First-principles data

HoWO$_4$Br (space group P$\bar{1}$) | G0W0@r2SCAN (remark: 4f levels left out) | minimum over k of E$_c$(k) − E$_v$(k) in r2SCAN-based G0W0 5.38 eV | r2SCAN-based G0W0 direct–fundamental gap difference 0.29 eV
GeSi$_8$ (space group F$\bar{4}$3m), start: r²SCAN | G0W0@r2SCAN | minimum over k of E$_c$(k) − E$_v$(k) in r2SCAN-based G0W0 1.39 eV | r2SCAN-based G0W0 direct–fundamental gap difference 0.10 eV
K$_3$V$_2$AsO$_8$ (space group P1) | G0W0@r2SCAN | minimum over k of E$_c$(k) − E$_v$(k) in r2SCAN-based G0W0 5.15 eV | r2SCAN-based G0W0 direct–fundamental gap difference 0.11 eV
W$_2$Se$_3$S (space group R3m), start: r²SCAN | G0W0@r2SCAN | minimum over k of E$_c$(k) − E$_v$(k) in r2SCAN-based G0W0 1.97 eV | r2SCAN-based G0W0 direct–fundamental gap difference 0.28 eV